First-principles data

crystal  symmetry  case  theory  remark  result
Si(100)-(2×1), with one NH2 and one H on each dimer, and every NH2 on the same side of the row  -  band of the bend of NH bonded to Mo and Si (the higher in wavenumber of 2 such; one mode per cell) at the reacting site after the step N-H* + MoO2Cl2 → N-MoO2Cl* + HCl, 1.2 nm² cell  r²SCAN+rVV10  not checked against measurements; this method's intensities are noisy on Si and Ge, and weak ones by twofold or more; the product may have lower forms  infrared intensity (per cell, field normal to the surface) 23 km/mol
cubic Ag  Fm-3m, no. 225  Nb on Ag's site at the coherent twin boundary on (111)  RPBE on r²SCAN geometries  not checked against measurements  segregation energy (on the site nearest the fault plane, negative if bound) 0.036 eV; segregation energy (on the lowest site near the fault, negative if bound) 0.008 eV
loss of one H atom from adsorbed N2H4 to the Ir(111) surface, leaving NH2NH* and H*, at a fluorine precoverage of 7.8 atoms per nm²  -  in-plane cell area 1.03 nm²  rev-vdW-DF2  this method missed its lab check on clean surfaces' barriers; the barrier may be too high, as the path starts above the reactants' lowest state  activation barrier from the adsorbed reactant 1.68 eV; reverse activation barrier from the separately adsorbed products 1.12 eV; energy of the transition state less that on the clean surface, both relative to the gas -1.07 eV
(101) surface of α-cristobalite SiO2 with a single-silanol density of 4.9 nm⁻²  -  Hf atom (in H2HfI2N; bonded to N and 2 I, and to 2 O of the surface) of the adsorbed product of the step O-HfI3* + NH3 → O-HfI2(NH2)* + HI (earlier: HfI4 binds at O-H and loses I as HI), surface coverage 0.61 nm⁻²  PBEsol ΔSCF on r²SCAN+rVV10 geometries  its lab check passed, but had no case like this; its calibration, in a metal, may not carry over; the product may have lower forms; less sure for a transition metal in a compound  core-level Hf 4f7/2 binding energy (from the vacuum level of the adsorbate-free surface, calibrated to one measured line) 22.35 eV
gas-phase electron-impact dissociative ionization e + SF2Br → SF2⁺ + Br + 2e  -  -  r²SCAN-D4//ωB97X-D3(BJ)  not checked against measurements  thermochemical threshold energy at 0 K 10.84 eV
bixbyite In2O3  Ia-3  Mg on In's site, on the 24d site with 6 O neighbours at a mean 2.19 Å  DD-RSH-CAM  this charge state isn't settled  distance from the Mg atom to its nearest neighbour, O (charge -1) 2.10 Å; displacement of the Mg atom from the lattice site (charge -1) 0.01 Å
parallel bilayer of CdI2-type ZnCl2 on H-MoTe2 in AbA CaB stacking  -  stacking sequence read from the bottom up, capital letters denote anions, lattice-matched by strain  HSE06 on r²SCAN+rVV10 geometries  not checked against measurements  theoretical band gap 1.5 eV
bare α-Al2O3(0001)  -  reaction Al* + WF6(g) → [1 W in Al's place, with 3 F adsorbed]* + AlF3(g) at a top Al atom (originally bonded to 3 O), 1.37 nm² cell  RPBE//r²SCAN+rVV10  not checked against measurements; the new atom lies far from the old one's site  reaction energy of the conversion -3.77 eV
SiMe3(OEt) adsorbed on hydroxylated monoclinic ZrO2(-111), with 4.5 bridging OH per nm²  -  adsorbed without dissociation, 0.75/nm²  r²SCAN+rVV10  not checked against measurements; a bond of the surface opens  adsorption energy (negative if bound) -1.07 eV
polar orthorhombic (Pca21) ZrO2 with Pr on 6.25% of the cation sites and compensating vacancies on 1.56% of the O sites  -  stress-free, one quasi-random Zr30Pr2O63 cell, single domain, axis 1 the long one and 3 along the polarization as counted from fluorite  DFT-HSE06  not checked against measurements  piezoelectric constant d33 -1.8 pm/V; piezoelectric constant d31 -4.4 pm/V; piezoelectric constant d32 -2.8 pm/V; piezoelectric constant d15 -5.4 pm/V; piezoelectric constant d24 7.2 pm/V; piezoelectric constant d33,f of a clamped film (along c) -3.90 pm/V
Si vacancy near the interface of pseudomorphic Si0.75Ge0.25 on Si(001)  -  2.1 Å into the Si0.75Ge0.25 from interface 1, at a site bonded to 4 Si, Fermi level at the VBM of Si0.75Ge0.25, against Si  DFT-HSE06  one site in one model; a nearby site is lower; a lower state of another sort isn't counted; not checked against measurements  formation energy (charge +2) 4.41 eV; formation energy (charge +1) 4.17 eV; formation energy (charge 0) 3.96 eV
cubic diamond (C)  -  substitutional Al dopant paired with a substitutional B dopant, ground-state configuration in each charge state  DFT-HSE06  -  relaxation volume (charge -1, Fermi level at the valence band top) 11.4 Å³; relaxation volume (charge -1, Fermi level at the conduction band bottom) 10.5 Å³; slope of the formation energy with tensile biaxial strain in the (001) plane (charge -1, Fermi level at the valence band top) -589 meV/%; slope of the formation energy with tensile strain under uniaxial stress along [110] (charge -1, Fermi level at the valence band top, minimum over orientations) -333 meV/%; slope of the formation energy with tensile strain under uniaxial stress along [110] (charge -1, Fermi level at the valence band top, maximum over orientations) -250 meV/%